Compound & Space group & observed & Method & Energy of formation [eV per atom] \\
\hline
orthorhombic SiS$_2$ & - & formation enthalpy -250.6 kJ/mol (298 K) & r2SCAN+D3 & -0.75 \\
Cu6Sn5 & C2/c & formation enthalpy -77.4 kJ/mol (η', 298 K) & r²SCAN & 0.02 \\